Calculated properties

Within r2SCAN, a Ga atom (neighbours O at 1.82, 1.86, 1.88 and 1.93 Å; nearest metal In at 3.10 Å; 3.34 Å from the defect) at an O vacancy holding one H (charge 0; as H on metal; the missing O was bonded to 4 In; nearest metals In at 2.1 Å, In at 2.1 Å, In at 2.1 Å, In at 2.6 Å and In at 2.9 Å) in amorphous multicomponent oxide with In, Ga and Zn cations in a mole ratio of 3:2:1 (remark: a learned potential made the glass; it may ionize in a larger cell; this form is never the stable one in HSE06) is found to have an integrated s spin density within the atom's PAW sphere of 0.002 electrons, a p component of the local spin magnetization in the PAW sphere of 0.000 electrons and a d spin density integrated over the atom's PAW sphere of 0.002 electrons. Within LAK on r2SCAN geometries, an H atom (neighbours Ga at 1.63 Å (which has 3 O), In at 2.27 Å (5 O); nearest O at 2.63 and 2.65 Å) at an O vacancy holding one H (charge 0; as H on metal; the missing O was bonded to 3 Ga; nearest metals Ga at 1.6 Å, Ga at 1.9 Å, Ga at 2.3 Å, In at 3.3 Å and In at 3.7 Å) in indium gallium oxide (amorphous, 1 In per 2 Ga) (remark: a learned potential made the glass; it may ionize in a larger cell; this form is never the stable one in HSE06) is found to have an integrated s spin density within the atom's PAW sphere of 0.042 electrons. An H atom (neighbours Ga at 1.59 Å (which has 4 O), Ga at 1.74 Å (3 O); nearest O at 2.39 and 2.49 Å) at an O vacancy holding one H (charge 0; as H on metal; the missing O was bonded to 1 In and 2 Ga; nearest metals Ga at 1.7 Å, Ga at 1.7 Å, Zn at 2.9 Å, In at 3.4 Å and Zn at 3.5 Å) in amorphous InGaZnO4 (cooled at 270 K/ps) was studied in LAK on r2SCAN geometries (remark: a learned potential made the glass; this form is never the stable one in HSE06), where its integrated s spin density within the atom's PAW sphere equals 0.001 electrons. An H atom (neighbours Ga at 1.54 Å (which has 3 O), Zn at 2.23 Å (4 O); nearest O at 2.63 and 2.66 Å) at an O vacancy holding one H (charge 0; as H on metal; the missing O was bonded to 2 Ga and 1 Zn; nearest metals Ga at 1.6 Å, Zn at 2.1 Å, Ga at 2.8 Å, Ga at 3.1 Å and Ga at 3.2 Å) in gallium zinc oxide (amorphous, 5 Ga per 1 Zn) was studied in HSE06 on r2SCAN geometries (remark: a learned potential made the glass; this form is never the stable one in HSE06), where its integrated s spin density within the atom's PAW sphere equals 0.001 electrons. Within r2SCAN, an O atom (neighbours Ga at 1.85 Å (which has 4 O), Zn at 2.00 Å (5 O), In at 2.24 Å (5 O); 2.35 Å from the defect) at an O vacancy with one H 4.0 Å away (charge 0; as H on metal; the missing O was bonded to 3 In and 1 Ga; the metals nearest to the vacant site are In at 1.8 Å, In at 1.9 Å, In at 2.5 Å, In at 3.3 Å and In at 3.4 Å) in amorphous multicomponent oxide with In, Ga and Zn cations in a mole ratio of 4:1:1 (remark: a learned potential made the glass; it may ionize in a larger cell; this form is never the stable one in HSE06) is found to have an integrated s spin density within the atom's PAW sphere of 0.007 electrons and a p component of the local spin magnetization in the PAW sphere of 0.060 electrons. An O atom (neighbours Ga at 1.84 Å (which has 4 O), Ga at 1.94 Å (4 O), Zn at 2.08 Å (4 O); 2.67 Å from the defect) at an O vacancy holding two H (charge +1; as H2; the missing O was bonded to 2 Ga and 2 Zn; nearest metals Ga at 2.2 Å, Ga at 2.3 Å, Zn at 2.3 Å, Zn at 2.4 Å and Zn at 3.4 Å) in gallium zinc oxide (amorphous, 2 Ga per 1 Zn) was studied in HSE06 on r2SCAN geometries (remark: a learned potential made the glass; this form is never the stable one in HSE06), where its integrated s spin density within the atom's PAW sphere equals 0.008 electrons and its p component of the local spin magnetization in the PAW sphere equals 0.039 electrons. An In atom (neighbours O at 2.13, 2.13, 2.15, 2.33 and 2.46 Å; nearest metal Ga at 2.93 Å; 1.96 Å from the defect) with the most spin in its sphere at an O vacancy (charge +1; the missing O was bonded to 2 In and 1 Ga; nearest metals In at 2.0 Å, Ga at 2.0 Å, In at 2.0 Å, In at 3.5 Å and In at 3.9 Å) in amorphous In-Ga oxide (In:Ga = 2:1) was studied in HSE06 on r2SCAN geometries (remark: a learned potential made the glass; the structure isn't a minimum in HSE06; it may ionize in a larger cell; this form is never the stable one in HSE06), where its integrated s spin density within the atom's PAW sphere equals 0.076 electrons, its p component of the local spin magnetization in the PAW sphere equals 0.043 electrons and its d spin density integrated over the atom's PAW sphere equals 0.009 electrons. Within LAK on r2SCAN geometries, a Zn atom (neighbours O at 1.92, 1.93 and 1.95 Å; nearest metal In at 2.86 Å; 1.81 Å from the defect) at an O vacancy with one H 2.4 Å away (charge 0; as H on metal; the missing O was bonded to 2 In and 1 Zn; the metals nearest to the vacant site are In at 1.8 Å, Zn at 1.8 Å, In at 2.4 Å, In at 3.1 Å and Zn at 3.7 Å) in indium zinc oxide (amorphous, 1 In per 2 Zn) (remark: a learned potential made the glass; this form is never the stable one in HSE06) is found to have an integrated s spin density within the atom's PAW sphere of 0.023 electrons, a p component of the local spin magnetization in the PAW sphere of 0.046 electrons and a d spin density integrated over the atom's PAW sphere of 0.014 electrons. Within LAK on r2SCAN geometries, an H atom (neighbours Ga at 1.69 Å (which has 3 O), Zn at 1.85 Å (3 O), Zn at 1.92 Å (3 O); nearest O at 2.55 and 2.73 Å) at an O vacancy with one H 3.4 Å away (charge 0; as H on metal; the missing O was bonded to 1 Ga and 3 Zn; the metals nearest to the vacant site are Zn at 1.8 Å, Ga at 1.8 Å, Zn at 2.9 Å, Zn at 3.4 Å and Zn at 3.4 Å) in amorphous In-Ga-Zn oxide (In:Ga:Zn = 1:1:2) (remark: a learned potential made the glass; this form is never the stable one in HSE06) is found to have an integrated s spin density within the atom's PAW sphere of 0.001 electrons. Within HSE06 on r2SCAN geometries, a Zn atom (neighbours O at 1.93, 2.02 and 2.02 Å; H at 1.67 Å; nearest metal Zn at 2.70 Å; 1.67 Å from the defect) at an O vacancy holding one H (charge 0; as H on metal; the missing O was bonded to 2 In and 1 Zn; nearest metals Zn at 2.0 Å, In at 2.1 Å, In at 2.6 Å, Zn at 2.8 Å and Zn at 3.0 Å) in indium zinc oxide (amorphous, 1 In per 5 Zn) (remark: a learned potential made the glass; it may ionize in a larger cell; this form is never the stable one in HSE06) is found to have an integrated s spin density within the atom's PAW sphere of 0.022 electrons, a p component of the local spin magnetization in the PAW sphere of 0.023 electrons and a d spin density integrated over the atom's PAW sphere of 0.005 electrons. A Ga atom (neighbours O at 1.85, 1.85, 1.85 and 1.90 Å; nearest metal In at 2.95 Å; 2.27 Å from the defect) at an O vacancy with one H 3.9 Å away (charge 0; as H on metal; the missing O was bonded to 1 In and 2 Ga; the metals nearest to the vacant site are Ga at 1.8 Å, In at 1.8 Å, Ga at 2.3 Å, In at 3.3 Å and Ga at 3.5 Å) in indium gallium oxide (amorphous, 1 In per 5 Ga) was studied in r2SCAN (remark: a learned potential made the glass; this form is never the stable one in HSE06), where its integrated s spin density within the atom's PAW sphere equals -0.001 electrons, its p component of the local spin magnetization in the PAW sphere equals -0.001 electrons and its d spin density integrated over the atom's PAW sphere equals 0.003 electrons. An O atom (neighbours Ga at 1.85 Å (which has 4 O), Zn at 1.94 Å (4 O), Zn at 1.98 Å (4 O), Zn at 2.27 Å (3 O); 4.71 Å from the defect) at an O vacancy holding one H (charge 0; as H on metal; the missing O was bonded to 1 Ga and 3 Zn; nearest metals Zn at 1.9 Å, Zn at 2.1 Å, Ga at 2.1 Å, Zn at 3.0 Å and Ga at 3.3 Å) in gallium zinc oxide (amorphous, 1 Ga per 1 Zn) was studied in LAK on r2SCAN geometries (remark: a learned potential made the glass; the structure isn't a minimum in HSE06; it may ionize in a larger cell; this form is never the stable one in HSE06), where its integrated s spin density within the atom's PAW sphere equals 0.011 electrons and its p component of the local spin magnetization in the PAW sphere equals 0.035 electrons. Within HSE06 on r2SCAN geometries, a Ga atom (neighbours O at 1.86, 1.88, 1.88 and 1.90 Å; nearest metal Ga at 2.89 Å; 4.12 Å from the defect) at an O vacancy with one H 2.1 Å away (charge 0; as H on metal; the missing O was bonded to 2 Ga; the metals nearest to the vacant site are Ga at 1.2 Å, Ga at 2.2 Å, Ga at 3.2 Å, Ga at 3.5 Å and Ga at 3.5 Å) in amorphous Ga2O3 (remark: a learned potential made the glass; this form is never the stable one in HSE06) is found to have an integrated s spin density within the atom's PAW sphere of 0.004 electrons, a p component of the local spin magnetization in the PAW sphere of 0.004 electrons and a d spin density integrated over the atom's PAW sphere of 0.000 electrons. Within LAK on r2SCAN geometries, an O atom (neighbours Ga at 1.88 Å (which has 3 O), Ga at 1.88 Å (5 O), In at 2.13 Å (5 O); 3.28 Å from the defect) at an O vacancy holding one H (charge 0; as H on metal; the missing O was bonded to 2 Ga and 1 Zn; nearest metals Ga at 2.0 Å, Zn at 2.0 Å, Ga at 2.1 Å, Ga at 3.4 Å and Zn at 3.9 Å) in amorphous multicomponent oxide with In, Ga and Zn cations in a mole ratio of 1:3:2 (remark: a learned potential made the glass; this form is never the stable one in HSE06) is found to have an integrated s spin density within the atom's PAW sphere of 0.008 electrons and a p component of the local spin magnetization in the PAW sphere of 0.046 electrons. An In atom (neighbours O at 2.07, 2.15, 2.22 and 2.23 Å; nearest metal Zn at 3.12 Å; 2.8 Å from the defect) with the most spin in its sphere at an O vacancy holding one H (charge 0; as H on metal; the missing O was bonded to 3 In; nearest metals In at 2.0 Å, In at 2.3 Å, Zn at 2.8 Å, In at 2.8 Å and Zn at 3.2 Å) in amorphous In-Zn oxide (In:Zn = 1:1) was studied in LAK on r2SCAN geometries (remark: a learned potential made the glass; it may ionize in a larger cell; this form is never the stable one in HSE06), where its integrated s spin density within the atom's PAW sphere equals 0.101 electrons, its p component of the local spin magnetization in the PAW sphere equals 0.065 electrons and its d spin density integrated over the atom's PAW sphere equals 0.008 electrons. An O atom (neighbours Ga at 1.84 Å (which has 3 O), Ga at 1.86 Å (4 O), Zn at 2.02 Å (4 O); 2.68 Å from the defect) at an O vacancy holding one H (charge 0; as H on metal; the missing O was bonded to 2 Ga and 2 Zn; nearest metals Ga at 1.8 Å, Zn at 1.8 Å, Zn at 2.5 Å, Ga at 2.6 Å and Zn at 3.3 Å) in amorphous In-Ga-Zn oxide (In:Ga:Zn = 1:1:4) was studied in LAK on r2SCAN geometries (remark: a learned potential made the glass; it may ionize in a larger cell; this form is never the stable one in HSE06), where its integrated s spin density within the atom's PAW sphere equals 0.006 electrons and its p component of the local spin magnetization in the PAW sphere equals 0.068 electrons.